Simulation summary

Within r2SCAN meta-GGA, La3Co4Sn4 intermetallic [I-43m] is found to have a La 5d contribution to N(EF) in states per eV per La atom of 0.45, a La 4f contribution to N(EF) in states per eV per La atom of 0.069, a Co 3d contribution to N(EF) in states per eV per Co atom of 0.52, a Sn 5s contribution to N(EF) in states per eV per Sn atom of 0.014 and a Sn 5p contribution to N(EF) in states per eV per Sn atom of 0.20.